Simulation summary

Ba1 Mo2 O14 P4 [C2/c, #15]; r2SCAN+U; square root of the a-axis mean-square displacement of Ba at 298 K 0.085 angstrom; Ba rms displacement from equilibrium along b, ⟨u_b²⟩^(1/2), at 298 K 0.115 angstrom; rms displacement of Ba along c at 298 K 0.199 angstrom; square root of the a-axis mean-square displacement of Mo at 298 K 0.064 angstrom; Mo rms displacement from equilibrium along b, ⟨u_b²⟩^(1/2), at 298 K 0.067 angstrom; rms displacement of Mo along c at 298 K 0.069 angstrom
manganese sulfite (MnSO3) [R-3, #148], at 300 kelvin; r2SCAN+U; grain-interior phonon thermal conductivity parallel to a at 100 nm grain size 1.9 W/m·K; intragrain lattice thermal conductivity along b for a grain size of 100 nm 1.9 W/m·K; c-axis lattice thermal conductivity of a single 100 nm grain 2.2 W/m·K
FeGaRuO6 [P-31c]; r2SCAN+U (remark: without LO-TO splitting); highest Γ-point phonon frequency 715 cm^-1
Lu4Hf3O12 [P-1], electrons; r2SCAN with spin–orbit coupling; thermopower at 300 K for a doping level of 1e+18 cm⁻³ -610 μV/K; thermopower at 300 K for a doping level of 1e+19 cm⁻³ -412 μV/K; thermopower at 300 K for a doping level of 1e+20 cm⁻³ -221 μV/K; thermopower at 300 K for a doping level of 1e+21 cm⁻³ -70 μV/K
Li4 O5 Se1 [C2/c, #15], hole-type charge carriers; HSE06 with spin–orbit coupling; thermopower at 900 K for a doping level of 1e+18 cm⁻³ 825 μV/K; thermopower at 900 K for a doping level of 1e+19 cm⁻³ 626 μV/K; thermopower at 900 K for a doping level of 1e+20 cm⁻³ 428 μV/K; thermopower at 900 K for a doping level of 1e+21 cm⁻³ 233 μV/K
Al3 Cr1 O8 Zn2 [R-3m, #166], at 300 kelvin; r2SCAN+U; lattice thermal conductivity κ_L in the a direction 30 W/m·K; κ_lat (b axis) 30 W/m·K; lattice thermal conductivity along the c axis 35 W/m·K
Fe1 Ge2 La1 O7 [P21/c, #14]; r2SCAN+U; mean atomic volume 13.0 Å³/atom
Si1 Te3 Y1 [P-31m, #162]; r2SCAN+rVV10; rms displacement of Y along c at 298 K 0.143 angstrom; square root of the mean-square displacement (MSD) of Y along an axis normal to c at 298 K 0.105 angstrom; rms displacement of Si along c at 298 K 0.123 angstrom; square root of the mean-square displacement (MSD) of Si along an axis normal to c at 298 K 0.108 angstrom; rms displacement of Te along c at 298 K 0.128 angstrom; square root of the mean-square displacement (MSD) of Te along an axis normal to c at 298 K 0.114 angstrom
Al4SnS7 [Pmn21], at 300 K; r²SCAN; grain-interior phonon thermal conductivity parallel to a at 100 nm grain size 1.5 W/m·K; intragrain lattice thermal conductivity along b for a grain size of 100 nm 1.9 W/m·K; c-axis lattice thermal conductivity of a single 100 nm grain 2.7 W/m·K
diniobium carbide (Nb2C) [P-3m1, #164], at 300 kelvin; r²SCAN; median heat-carrier speed in the least thermally conductive direction 1.9 km s⁻¹; median relaxation time of heat-carrying phonons along the lowest-κ direction 47 ps
SrV3O7 [Pnma], at 600 K; r2SCAN+U; grain-interior phonon thermal conductivity parallel to a at 100 nm grain size 1.0 W/m·K; intragrain lattice thermal conductivity along b for a grain size of 100 nm 2.3 W/m·K; c-axis lattice thermal conductivity of a single 100 nm grain 1.9 W/m·K
In1 Sn1 Te1 [R-3m, #166], at 600 kelvin; r2SCAN+rVV10; median heat-carrier speed in the most thermally conductive direction 1.2 km s⁻¹; median phonon scattering time for heat-carrying modes in the direction of best heat conduction 20 ps